Calculated properties

| Compound | Symmetry | System | Functional | Remark | Isotropic component of the germanium-73 hyperfine tensor [MHz] | ⁷³Ge axial hyperfine parameter b (defined by A∥ = a + 2b) [MHz] |
|---|---|---|---|---|---|---|
| rutile germanium dioxide | P42/mnm, #136 | substitutional Hg impurity at the Ge site (Hg_Ge), charge +1, spin 1/2, about D2h symmetry, nucleus: Ge with 6 O at 1.86 to 1.94 Å, 3.49 Å from the atom with the most spin, mean of 4 alike | r2SCAN on HSE06 geometries | the isotropic part lacks core polarization | 0.40 | -0.06 |
| zinc-blende Si0.5Ge0.5 | - | F–B complex (F_i–B_Ge), an ordered alloy, charge -1, spin 1/2, about Cs symmetry, nucleus: Ge with 4 Si at 2.40 to 2.41 Å, 3.25 Å from the atom with the most spin | PBEsol on HSE06 geometries | this charge is never the stable one; probably depends on the cell's size; the isotropic part lacks core polarization | -19.3 | 0.17 |
| Ge (germanium) | - | C-vacancy complex (V_Ge–C_Ge), at the measured lattice, charge -3, spin 1/2, about Cs symmetry, nucleus: Ge with 1 C at 1.99 Å and 3 Ge at 2.49 to 2.51 Å, 1.99 Å from the atom with the most spin, mean of 3 alike | HSE | the isotropic part lacks core polarization | 12.2 | -0.53 |